[DD-PBE0 on HSE06 geometries] β-gallium(III) oxide (C2/m, no. 12), complex formed by a calcium-for-gallium substitution and a vacant gallium site, charge -1, spin 1/2, on the Ga site with 4 O at a mean 1.84 Å and the Ga site with 6 O at a mean 2.00 Å, about C1 symmetry, nucleus: Ga with 5 O at 1.87 to 2.05 Å, 3.85 Å from the atom with the most spin: ⁶⁹Ga quadrupole coupling constant = 30.5 MHz, spin density integrated over the atom's Voronoi cell = 0.001 electrons
[r2SCAN on HSE06 geometries] gallium(III) nitride, complex formed by a cadmium-for-gallium substitution and an indium-for-gallium substitution, charge 0, spin 1/2, about Cs symmetry, nucleus: Ga with 4 N at 1.89 to 1.95 Å, 3.91 Å from the atom with the most spin, mean of 2 alike: ⁶⁹Ga quadrupole coupling constant = -9.14 MHz, spin density integrated over the atom's Voronoi cell = -0.002 electrons